First-principles data

Rh$_2$La$_2$Sb [P4/mbm] / r2SCAN meta-GGA / electrons per atom (filled shells, La 5d): 2.1 / band centre from the Fermi level (filled shells, La 5d): -2.54 eV / electrons per atom (filled shells, La 4f): 0.2 / band centre from the Fermi level (filled shells, La 4f): -1.64 eV / electrons per atom (filled shells, Rh 4d): 8.4 / band centre from the Fermi level (filled shells, Rh 4d): -2.12 eV
InAuPdSc [F$\bar{4}$3m] / r2SCAN meta-GGA / electrons per atom (filled shells, Sc 3d): 1.8 / band centre from the Fermi level (filled shells, Sc 3d): -2.54 eV / electrons per atom (filled shells, Pd 4d): 9.4 / band centre from the Fermi level (filled shells, Pd 4d): -3.14 eV / electrons per atom (filled shells, Au 5d): 9.6 / band centre from the Fermi level (filled shells, Au 5d): -5.31 eV